First-principles data

With GGA-PBEsol, we obtain for Cs2PbCl2At2 in I4/mmm a second-order elastic constant C13 of 4.29 GPa, a second-order elastic constant C33 of 24.43 GPa, a second-order elastic constant C44 of 1.06 GPa and a ν (Hill average) of 0.350.
With r²SCAN, we obtain for K2Mg2SbBi in P4mm, no. 99 a second-order elastic constant C13 of 13.45 GPa, a second-order elastic constant C33 of 36.54 GPa, a second-order elastic constant C44 of 11.26 GPa, a ν (Hill average) of 0.236, a longitudinal wave velocity of the polycrystalline aggregate of 3.386 km s⁻¹ and a transverse sound velocity v_t of the polycrystalline aggregate of 1.991 km s⁻¹.
Calculations on RbKNaP in P63mc, no. 186 with GGA-PBEsol yield a second-order elastic constant C13 of 10.29 GPa, a second-order elastic constant C33 of 21.88 GPa, a second-order elastic constant C44 of 10.17 GPa, a median photon energy hν for optical transitions of 2.661 eV, a ν (Hill average) of 0.252 and a longitudinal wave velocity of the polycrystalline aggregate of 3.596 km s⁻¹.
Calculations on GeGaPSe in P3m1, no. 156 with r2SCAN+D3(BJ) yield a second-order elastic constant C13 of 12.40 GPa, a second-order elastic constant C33 of 33.33 GPa, a second-order elastic constant C44 of 11.22 GPa and a ν (Hill average) of 0.229.
Calculations on LiLaSe2 in R-3m, no. 166 with r²SCAN yield a second-order elastic constant C13 of 21.27 GPa, a second-order elastic constant C33 of 52.41 GPa, a second-order elastic constant C44 of 15.04 GPa, a ν (Hill average) of 0.284, a longitudinal wave velocity of the polycrystalline aggregate of 3.655 km s⁻¹ and a transverse sound velocity v_t of the polycrystalline aggregate of 2.007 km s⁻¹.
Calculations on InSiO3 in P-31m, no. 162 (in the InGeO3 lattice) with r²SCAN yield a second-order elastic constant C13 of 38.60 GPa, a second-order elastic constant C33 of 134.7 GPa, a second-order elastic constant C44 of 44.13 GPa, a ν (Hill average) of 0.243, a longitudinal wave velocity of the polycrystalline aggregate of 6.157 km s⁻¹ and a transverse sound velocity v_t of the polycrystalline aggregate of 3.588 km s⁻¹.
With WC, we obtain for CaIn2Pb in P4/mmm, no. 123 a second-order elastic constant C13 of 31.03 GPa, a second-order elastic constant C33 of 62.28 GPa, a second-order elastic constant C44 of 18.40 GPa, a ν (Hill average) of 0.315, a longitudinal wave velocity of the polycrystalline aggregate of 2.960 km s⁻¹ and a transverse sound velocity v_t of the polycrystalline aggregate of 1.537 km s⁻¹.
Calculations on Ti2MoIr2CoAl2 in P-4m2, no. 115 with GGA-PBEsol yield a second-order elastic constant C13 of 179.8 GPa, a second-order elastic constant C33 of 298.6 GPa, a second-order elastic constant C44 of 116.7 GPa, a maximum local spin moment of 0.481 μ_B, a ν (Hill average) of 0.317 and a longitudinal wave velocity of the polycrystalline aggregate of 5.727 km s⁻¹.